r2SCAN with HSE06 band edges run on 4BS (Pb5O4(SO4)), Mn substituting for Pb, site multiplicity 4, Wyckoff letter e, coordinates 0.38 0.06 0.62 (remark: further charges may be stable) finished: (2+/+) level relative to the valence band maximum = 0.80 eV, (2+/+) level's depth below the conduction band minimum = 2.65 eV
DD-RSH-CAM run on Ba2Sn3O8 (C2/m), interstitial H atom (remark: further charges may be stable) finished: (+/−) level relative to the valence band maximum = 5.11 eV, (+/−) level's depth below the conduction band minimum = 0.41 eV
DD-RSH-CAM run on tetragonal SrHfO3 (I4/mcm), Nb substituting for Hf (remark: The perfect crystal gains by a distortion that a defect or a carrier set off in another calculation, so it is probably unstable at 0 K, and these numbers are for the undistorted form) finished: (+/0) level relative to the valence band maximum = 4.76 eV, (+/0) level's depth below the conduction band minimum = 2.29 eV, (0/−) level relative to the valence band maximum = 5.42 eV, (0/−) level's depth below the conduction band minimum = 1.64 eV, (−/2−) level relative to the valence band maximum = 6.17 eV, (−/2−) level's depth below the conduction band minimum = 0.88 eV
DD-RSH-CAM run on cubic SnO2 (Pa-3), C substituting for O (remark: further charges may be stable) finished: (4+/3+) level relative to the valence band maximum = 3.33 eV, (4+/3+) level's depth below the conduction band minimum = 0.09 eV, (3+/2+) level relative to the valence band maximum = 3.37 eV, (3+/2+) level's depth below the conduction band minimum = 0.05 eV, (2+/+) level relative to the valence band maximum = 3.40 eV, (2+/+) level's depth below the conduction band minimum = 0.02 eV
hybrid DFT (HSE06) run on InGaN2 (Pmc21), interstitial Ga (remark: further charges may be stable) finished: (3+/2+) level relative to the valence band maximum = 1.49 eV, (3+/2+) level's depth below the conduction band minimum = 0.10 eV, (2+/+) level relative to the valence band maximum = 1.54 eV, (2+/+) level's depth below the conduction band minimum = 0.05 eV, (+/0) level relative to the valence band maximum = 1.57 eV, (+/0) level's depth below the conduction band minimum = 0.01 eV
DD-RSH-CAM run on tetragonal AgGaS2, Ag on the Ga site (remark: further charges may be stable) finished: (0/−) level relative to the valence band maximum = 0.86 eV, (0/−) level's depth below the conduction band minimum = 1.97 eV, (−/2−) level relative to the valence band maximum = 1.44 eV, (−/2−) level's depth below the conduction band minimum = 1.39 eV
r2SCAN with HSE06 band edges run on Zn2SiO4-III (Pnma), Al substituting for Zn (remark: further charges may be stable) finished: (+/0) level relative to the valence band maximum = 4.58 eV, (+/0) level's depth below the conduction band minimum = 0.12 eV
r2SCAN with HSE06 band edges run on CaMg(AsO4)F (C2/c), interstitial H finished: (+/−) level relative to the valence band maximum = 4.37 eV, (+/−) level's depth below the conduction band minimum = 1.95 eV